Computed values

- InGa3Al3Sb7 in Imm2, neutral Al-on-Ga antisite (site 3 of 3), 28-atom cell, from the pure elements: DFT-PBEsol defect formation energy -0.01 eV
- monoclinic Y4C2Te in No. 11, neutral vacancy on the yttrium sublattice (14-fold site), 28-atom cell, from the pure elements: DFT-PBEsol defect formation energy 2.69 eV
- orthorhombic Ta3Nb13 in No. 38, neutral vacancy on the niobium sublattice (site 2 of 7), 32-atom cell, Ta-rich: DFT-r2SCAN defect formation energy 2.81 eV
- cubic Ba2UMnO6 in No. 225, neutral uranium-on-manganese antisite, 40-atom cell, from the pure elements: DFT-PBEsol defect formation energy -3.29 eV
- In3Al3As4Sb2 in Cm, neutral O interstitial, 36-atom cell, from the pure elements: DFT-r2SCAN defect formation energy -1.91 eV
- cubic Lu4Rh7Ge6 in No. 229, neutral vacancy on the rhodium sublattice (6-fold site), 34-atom cell, from the pure elements: r²SCAN+SOC (remark: doubtful: it includes the strain energy of another functional's geometry) defect formation energy 3.53 eV
- trigonal HfNi2As2 in No. 164, neutral hafnium-on-nickel antisite, 30-atom cell, from the pure elements: PET-OMat-S (machine-learned potential) defect formation energy 0.29 eV
- Cs2GeAs2 in Ibam, neutral Cs vacancy, 30-atom cell, from the pure elements: WC (remark: doubtful: it includes the strain energy of another functional's geometry) defect formation energy 2.36 eV
- Ni6Sb in P4/mmm, neutral Ni vacancy (site 2 of 3), 28-atom cell, Sb-rich: MACE-MPA-0 (machine-learned potential) defect formation energy 1.63 eV
- MgPb4Se5 in C2/m, neutral Se vacancy (site 3 of 3), 30-atom cell, from the pure elements: DFT-HSE06 defect formation energy 2.62 eV
- monoclinic Cd3Ga2HfO8 in No. 8, neutral vacancy on the oxygen sublattice (site 2 of 8), 28-atom cell, from the pure elements: DFT-PBEsol defect formation energy 4.64 eV
- tetragonal BaCa6Mg2 in No. 123, neutral xenon interstitial, 36-atom cell, from the pure elements: DFT-HSE06 (remark: doubtful: it includes the strain energy of another functional's geometry) defect formation energy 2.39 eV